wurtzite GaN with Be on 8.33% of the cation sites and Sn on 8.33% of the cation sites (stress-free, one quasi-random Ga40Be4Sn4N48 cell, single domain) was studied in r2SCAN (remark: the same calculation in r2SCAN+rVV10 missed its lab check), where its piezoelectric coefficient d$_{33}$ equals 2.7 pm/V, its piezoelectric coefficient d$_{31}$ equals -1.4 pm/V, its piezoelectric coefficient d$_{15}$ equals -2.9 pm/V and its film piezoelectric modulus d33,f under substrate clamping, along c equals 1.98 pm/V.